Simulation summary

## amorphous form of InGaZnO4, O atom (neighbours Ga at 1.86 Å (which has 4 O), Zn at 1.97 Å (4 O), In at 2.10 Å (4 O); 3.23 Å from the defect) at an O vacancy (charge +1; the missing O was bonded to 2 In and 1 Ga; nearest metals In at 2.1 Å, In at 2.2 Å, Ga at 3.0 Å, In at 3.2 Å and Ga at 3.5 Å)
r2SCAN results
remark: not checked against measurements; a learned potential made the glass; it may ionize in a larger cell; this form is never the stable one in HSE06
contact hyperfine parameter for O-17: -41.3 MHz
smallest-magnitude principal value of the ¹⁷O hyperfine tensor: -31.6 MHz
principal ¹⁷O hyperfine coupling constant of intermediate magnitude: -31.8 MHz
¹⁷O HFC tensor principal value of greatest magnitude: -60.4 MHz